a shorted capacitor of wurtzite Al0.67Sc0.33N (0001) between Mo(110) electrodes, 8 cation planes thick, ordered alloy with zigzag chains of the rarer cation, bcc Mo strained to fit the film, abrupt single-domain model, with 1/3 N added for each outermost cation at its top interface, polarized away from the top interface, at the interface that the polarization points away from
functional: r2SCAN+rVV10
remark: not checked against measurements; an electrode reconstructed
interfacial Sc–Mo contact density (Sc in the film, Mo in the electrode): 14.5 per nm²
d_min(Sc_film–Mo_electrode): 2.79 Å
mean contact distance d(Sc_film–Mo_electrode): 3.22 Å